Calculated properties

| formula | case | theory | remark | ⁷¹Ga quadrupole coupling constant (C_Q) [MHz] |
|---|---|---|---|---|
| amorphous Ga-Zn mixed oxide with a molar Ga-to-Zn ratio of 5:1 | Ga atom (bonded to 4 O; 3.80 Å from the defect) at an O vacancy holding two H (charge +2; as one H on metal and a hydroxyl; the missing O was bonded to 3 Ga; nearest metals Ga at 1.9 Å, Ga at 2.0 Å, Ga at 2.1 Å, Zn at 3.0 Å and Ga at 3.1 Å) | HSE06 on r2SCAN geometries | such values missed their lab check; a learned potential made the glass | 14.8 |
| amorphous In-Ga mixed oxide with a molar In-to-Ga ratio of 1:5 | Ga atom (bonded to 4 O; 3.30 Å from the defect) at an O vacancy (charge 0; the missing O was bonded to 1 In and 2 Ga; nearest metals Ga at 1.3 Å, Ga at 1.8 Å, In at 2.4 Å, Ga at 3.3 Å and Ga at 3.6 Å) | LAK on r2SCAN geometries | such values missed their lab check; a learned potential made the glass | -19.6 |
| amorphous Ga-Zn mixed oxide with a molar Ga-to-Zn ratio of 2:1 | Ga atom (bonded to 5 O at 1.87 to 2.03 Å), defect-free, quenched sample 7 | r2SCAN with semicore states | such values missed their lab check; a learned potential made the glass | 30.5 |
| amorphous InGaZnO_x (In/Ga/Zn molar ratio 1/4/1) | Ga atom (bonded to 5 O at 1.86 to 2.03 Å), defect-free, quenched sample 4 | r2SCAN with semicore states | such values missed their lab check; a learned potential made the glass | -12.5 |